HISS predicts that Hf3Mo2Pd (#65) has a density of states within about 0.2 eV of the Fermi energy of 0.713 states/eV per atom.